Calculated properties

According to r²SCAN, monoclinic Al3GaO6 (No. 8) ((010) plane strained biaxially by -4.5%) has a strain-induced change in total energy of 56.35 meV atom⁻¹ and an average in-plane stress (tensile positive) of -21.40 GPa.

At the SevenNet-0 (machine-learned potential) level, tetragonal GdGe2Ru2 (No. 139) ((001) plane strained biaxially by -0.5%) shows a strain-induced change in total energy of 0.570 meV atom⁻¹ and an average in-plane stress (tensile positive) of -0.973 GPa.

According to rigid-ion Morse (force field), monoclinic Mg7O8Zn (No. 10) (+3.6% shear deformation between [100] and [010]) has a strain-induced change in total energy of 3.951 meV atom⁻¹ and a stress in shear of 3.715 GPa.

According to SevenNet-0 (machine-learned potential), tetragonal Ba2NbO6Sc (No. 123) (under uniaxial strain of +0.5% in the [110] direction) has a strain-induced change in total energy of 0.241 meV atom⁻¹ and a stress along the uniaxial loading direction (positive for tension) of 1.064 GPa.

At the PBEsol level, orthorhombic Ge3O8Si (No. 71) ((001) plane strained biaxially by +3%) shows a strain-induced change in total energy of 31.79 meV atom⁻¹ and an average in-plane stress (tensile positive) of 18.12 GPa.

At the PBE level, cristobalite-type boron orthophosphate (No. 82) (under uniaxial strain of -1.5% in the [110] direction) shows a strain-induced change in total energy of 1.031 meV atom⁻¹ and a stress along the uniaxial loading direction (positive for tension) of -1.471 GPa.

At the r²SCAN level, monoclinic LuO9Ta3 (No. 11) ((100) plane strained biaxially by -2.25%) shows a strain-induced change in total energy of 13.52 meV atom⁻¹ and an average in-plane stress (tensile positive) of -7.666 GPa.

According to PET-OMAD-S (machine-learned potential), cubic Nb3Rh (No. 223) (+3% axial strain along [110] at fixed cross-section) has a strain-induced change in total energy of 12.18 meV atom⁻¹ and a stress along the uniaxial loading direction (positive for tension) of 7.634 GPa.

At the PBE level, orthorhombic Al3La2O9Y (No. 65) ((001) plane strained biaxially by +2.4%) shows a strain-induced change in total energy of 13.03 meV atom⁻¹ and an average in-plane stress (tensile positive) of 7.974 GPa.

According to PET-MAD-S 1.6 (machine-learned potential), tetragonal SSeZn2 (No. 115) ((100) plane strained biaxially by +1.5%) has a strain-induced change in total energy of 3.821 meV atom⁻¹ and an average in-plane stress (tensile positive) of 1.904 GPa.

At the PBE+D4 level, β-GaInO3 (-1.5% axial strain along [010] at fixed cross-section) shows a strain-induced change in total energy of 2.504 meV atom⁻¹ and a stress along the uniaxial loading direction (positive for tension) of -4.301 GPa.

At the PBEsol level, trigonal Al5As2C6Ga5 (No. 156) ((0001) plane strained biaxially by +1%) (remark: doubtful) shows a strain-induced change in total energy of 2.240 meV atom⁻¹.